Computed values

DFT-HSE06 gives the Si vacancy in zincblende SiGe (an ordered alloy, charge +1, spin 1/2, about C3v symmetry, nucleus: Ge with 3 Si at 2.40 to 2.42 Å, 3.78 Å from the atom with the most spin, mean of 3 alike) (remark: sensitive to the k-mesh; rough, as it's sensitive to the k-mesh; the isotropic part lacks core polarization) an isotropic hyperfine coupling A_iso of the ⁷³Ge nucleus of -21.7 MHz and a uniaxial part (A∥ − A_iso)/2 of the Ge-73 hyperfine tensor of -1.99 MHz.